Q: What does r2SCAN give for GdB₁₂ (gadolinium dodecaboride) [No. 225]?
A: The interband ε2 (0.5 eV) is 43, the interband ε2 (0.75 eV) is 16, the interband ε2 (1 eV) is 7.8, the interband ε2 (1.25 eV) is 3.6, the interband ε2 (1.5 eV) is 2.1 and the interband ε2 (2 eV) is 6.3.

Q: What does r2SCAN+rVV10 give for indium bismuth telluride (In₄BiTe₂) [No. 141]?
A: The interband ε2 (0.5 eV) is 62, the interband ε2 (0.75 eV) is 40, the interband ε2 (1 eV) is 29, the interband ε2 (1.25 eV) is 24, the interband ε2 (1.5 eV) is 21 and the interband ε2 (2 eV) is 23.

Task: estimate the r2SCAN result for terbium nickel arsenide (Tb₂NiAs₂) [No. 194].
Answer: interband ε2 (0.5 eV) 2.1, interband ε2 (0.75 eV) 8.3, interband ε2 (1 eV) 15, interband ε2 (1.25 eV) 25, interband ε2 (1.5 eV) 15 and interband ε2 (2 eV) 10

Q: What does r2SCAN give for IrIn intermetallic [No. 12]?
A: The interband ε2 (3 eV) is 10 and the interband ε2 (5 eV) is 8.4.

Task: estimate the r2SCAN result for magnesium antimonide (Mg₃Sb) [No. 139].
Answer: interband ε2 (0.5 eV) 53, interband ε2 (0.75 eV) 37, interband ε2 (1 eV) 24, interband ε2 (1.25 eV) 32, interband ε2 (1.5 eV) 40 and interband ε2 (2 eV) 25

Q: What does r2SCAN give for Sc₂RuZn intermetallic [No. 225]?
A: The interband ε2 (0.5 eV) is 47, the interband ε2 (0.75 eV) is 48, the interband ε2 (1 eV) is 23, the interband ε2 (1.25 eV) is 18, the interband ε2 (1.5 eV) is 15 and the interband ε2 (2 eV) is 14.

Task: estimate the r2SCAN result for Y2Co3Ge [P63/mmc].
Answer: interband ε2 (3 eV) 14 and interband ε2 (5 eV) 8.5

Task: estimate the r2SCAN result for tantalum gallium germanide (Ta₅GaGe₂) [No. 140].
Answer: interband ε2 (3 eV) 17 and interband ε2 (5 eV) 12

Q: What does r2SCAN give for La₆CoRhPt₂ intermetallic [No. 146]?
A: The interband ε2 (3 eV) is 11 and the interband ε2 (5 eV) is 7.9.

Q: What does r2SCAN give for Ca3Au4Ge2 [C2/m]?
A: The interband ε2 (0.5 eV) is 58, the interband ε2 (0.75 eV) is 34, the interband ε2 (1 eV) is 25, the interband ε2 (1.25 eV) is 23, the interband ε2 (1.5 eV) is 20 and the interband ε2 (2 eV) is 16.

Q: What does r2SCAN give for LaFeNi₄ intermetallic [No. 187]?
A: The interband ε2 (3 eV) is 12 and the interband ε2 (5 eV) is 6.8.

Task: estimate the r2SCAN result for Hf₂Zr₂Ni₂In₅ intermetallic [No. 10].
Answer: interband ε2 (0.5 eV) 56, interband ε2 (0.75 eV) 39, interband ε2 (1 eV) 31, interband ε2 (1.25 eV) 29, interband ε2 (1.5 eV) 27 and interband ε2 (2 eV) 21